First-principles data

Calculations on VAu in P4/mmm with PET-OMat-S (machine-learned potential) yield a lowest optical phonon at the zone centre (negative if imaginary) of 141.2 cm⁻¹. Calculations on epsilon-Co₃N (biaxially strained by -1.5% in the (112̄0) plane, cell otherwise fixed) with DFT (PBEsol) yield a density of states within about 0.2 eV of the Fermi level of 1.198 states/eV per atom, a spin polarisation near the Fermi level of -37.04 %, a largest spin moment on one atom of 0.773 μB, an energy relative to the unstrained cell of 7.711 meV/atom and a mean in-plane stress, positive in tension of -9.368 GPa. Calculations on COSe in R3m with HISS yield a calculated band gap of 5.73 eV. With DFT-LDA, we obtain for FeS in P-6m2 (at 3 GPa) (remark: not the ground state) an orbital moment of the most magnetic element of 0.061 μB. With r2SCAN meta-GGA, we obtain for BaO₂Zn in No. 129 an energy of formation of -2.27 eV/atom. Calculations on BaHfNb₂O₈ in No. 164 with HSE06 hybrid DFT yield a calculated band gap of 5.96 eV. Calculations on Hg₆S₇Se₂TeZn₄ in No. 6 with PET-OMat-S (machine-learned potential) yield a volume of 25.7 Å³/atom. With DFT (PBEsol), we obtain for LiNO3 in R-3c a static permittivity of 7.0. With PBEsol0, we obtain for C14H12Br4 in P-1 (at 1 GPa) a calculated smallest direct gap of 4.277 eV. Calculations on BiSb3Te3 in R-3m with optPBE-vdW yield an energy of formation of -0.13 eV/atom. With DFT (PBEsol), we obtain for CsIn₂KO₂ in No. 8 a volume of 25.0 Å³/atom. Calculations on Al₄In₂N₅Sb in No. 156 with r2SCAN+D4 yield a volume of 14.6 Å³/atom. With SG4, we obtain for Cr3FeCo4 in Fmm2 a density of states within about 0.4 eV of the Fermi level of 1.069 states/eV per atom. With HSE06 hybrid DFT, we obtain for CaCo₄Ge₄La in No. 123 a calculated band gap of 0.00 eV. With optB88-vdW, we obtain for BiSb₅Se₆Te₃ in No. 156 a mean electron mass of 0.12 m_e. With DFT (PBEsol), we obtain for Ge₂HgS₄Sn in No. 65 a volume of 20.6 Å³/atom.